We ran rSCAN on Co5Cu4 (space group I4/mmm) and found that its DOS near EF (about ±0.2 eV) is 0.623 states/eV per atom, its spin polarization ratio near the Fermi energy is -58.96 % and its highest spin magnetic moment among all atomic sites is 1.906 μB.